DFT results

We ran harmonic transition-state theory on RPBE//rev-vdW-DF2 on the surface reaction CH<sub>3</sub>CH<sub>2</sub>OH(ads) + F(ads) → CH<sub>3</sub>CH<sub>2</sub>O(ads) + HF(ads) on Mo(110) (remark: a lower minimum lies just before the saddle) and found that its log10 of the forward rate constant in s⁻¹ (200 °C, per site at unit coverages) is 9.1, its log10 of the forward rate constant in s⁻¹ (300 °C, per site at unit coverages) is 9.8 and its log10 of the forward rate constant in s⁻¹ (400 °C, per site at unit coverages) is 10.3.

We ran harmonic transition-state theory on RPBE//rev-vdW-DF2 on CNH* dissociation to CN* + H* at the (10-11) surface of ruthenium and found that its log10 of the forward rate constant in s⁻¹ (200 °C) is 6.7, its log10 of the forward rate constant in s⁻¹ (300 °C) is 7.9, its log10 of the forward rate constant in s⁻¹ (400 °C) is 8.7 and its log10 of the backward rate constant in s⁻¹ (300 °C, per site at unit coverages) is 4.3.